{"compound": "CdF2(111)", "system": "top Cd atom (originally bonded to 7 F) carrying 1 py (py = pyridine), 1.50 nm² cell", "method": "r2SCAN+rVV10", "Bader partial charge on the cadmium atom [e]": 1.48, "sum of the Bader charges of the ligands [e]": 0.14, "outward displacement of the Cd atom [Å]": 0.14, "shortest Cd–surface bond length [Å]": 2.31, "number of bonds still linking the Cd atom to the surface": 7}